According to r2SCAN+rVV10, Cu2ZnGaSi2P3S3 (space group P31) has an enthalpy of formation of -0.52 eV per atom. At the HSE06 hybrid DFT level, BeCdGe2As4 (space group I-4) shows an enthalpy of formation of -0.15 eV per atom. According to r2SCAN meta-GGA, Au3Sn2Si3P6 (space group I-43m) has an enthalpy of formation of -0.17 eV per atom. At the r2SCAN+rVV10 level, Cu2CdP8 (space group C2/c) shows an enthalpy of formation of -0.03 eV per atom. According to r2SCAN meta-GGA, ScOs2B (space group Cmcm) has an enthalpy of formation of -0.40 eV per atom. According to r2SCAN meta-GGA, CuGaTeS (space group Cc) has an enthalpy of formation of -0.49 eV per atom. At the vdW-DF-cx level, Ge2AsS2 (space group C2/m) shows an enthalpy of formation of -0.14 eV per atom. At the r2SCAN meta-GGA level, LuBiTeO6 (space group P212121) shows an enthalpy of formation of -1.98 eV per atom. At the r2SCAN+rVV10 level, Tl3PbZrTe4I (space group P41) shows an enthalpy of formation of -0.64 eV per atom. At the r2SCAN meta-GGA level, Au7InGa3Rh3O14 (space group R3) shows an enthalpy of formation of -1.02 eV per atom. At the r2SCAN meta-GGA level, BaRhGeH (space group P4/nmm) shows an enthalpy of formation of -0.75 eV per atom. According to r2SCAN meta-GGA, PdCuGe (space group P-62m) has an enthalpy of formation of -0.20 eV per atom. According to r2SCAN+rVV10, LaCuTeSe (space group P21/c) has an enthalpy of formation of -1.42 eV per atom. According to r2SCAN+rVV10, MgCd2Sb2 (space group P-3m1) has an enthalpy of formation of -0.19 eV per atom. At the HSEsol level, wurtzite magnesium sulfide (space group P63mc) shows an enthalpy of formation of -1.58 eV per atom. As measured, MgS (Fm-3m) has a formation enthalpy of -346 kJ/mol, or -1.79 eV/atom (298.15 K). At the r2SCAN+rVV10 level, Rb4Mg3Hg3Te8 (space group C2) shows an enthalpy of formation of -0.88 eV per atom.